YRuRh2B (P4/mmm) | r²SCAN | average net Bader charge per Y atom: 1.73 e | average net Bader charge per Ru atom: -0.42 e | average net Bader charge per Rh atom: -0.57 e | average net Bader charge per B atom: -0.16 e
SrAg2(CO3)2 (No. 147) | r2SCAN+rVV10 (remark: elastically unstable) | density: 4.61 g/cm³
Ti4AgAu (No. 123) | r²SCAN | Vzz(Ag): -5.25 ×10²¹ V/m² | Ag quadrupolar asymmetry parameter ηQ: 0.00
ScPd14Cu (No. 123) | r²SCAN | interband ε2 at 3 eV: 13 | interband ε2 at 5 eV: 6.3
SbAs2 (C2/m) | r2SCAN+rVV10 | average atomic basin volume of antimony from Bader analysis: 27.9 Å^3 | average atomic basin volume of arsenic from Bader analysis: 23.4 Å^3
CsRb2RuCl6 (No. 166) | r2SCAN+rVV10 | total magnetic moment per atom: 0.10 Bohr magnetons per atom
Li2AgSb (No. 216) | HSE | calculated Eg: 0.84 eV
Rb3YAs2S8 (No. 4) | r2SCAN+rVV10 | As–S nearest-neighbor distance: 2.13 angstrom | Y–S nearest-neighbor distance: 2.76 angstrom | Rb–S nearest-neighbor distance: 3.25 angstrom
Cs2BaZnBi2 (Pmc21) | r2SCAN+rVV10 | Cs 5p orbital occupancy per atom: 6.0 | band center ε_5p − EF of occupied Cs states: -10.54 eV | Ba 5p orbital occupancy per atom: 6.0 | band center ε_5p − EF of occupied Ba states: -13.92 eV | Zn 3d orbital occupancy per atom: 10 | band center ε_3d − EF of occupied Zn states: -7.41 eV
CaTiF5 (C2/c) | r2SCAN+U shifted to the HSE06 gap | RI (long-wavelength limit): 1.46 | high-frequency dielectric constant: 2.13 | n(589 nm): 1.47 | birefringence Δn at long wavelengths: 0.046 | optical birefringence at 589 nm: 0.048 | Abbe coefficient: 68
AgGaSiO4 (No. 82) | r²SCAN | effective mass of electrons: 0.41 m₀
Ag2BiZnF8 (No. 10) | r²SCAN | average atomic basin volume of silver from Bader analysis: 16.8 Å^3 | average atomic basin volume of bismuth from Bader analysis: 17.3 Å^3 | average atomic basin volume of zinc from Bader analysis: 9.0 Å^3 | average atomic basin volume of fluorine from Bader analysis: 13.6 Å^3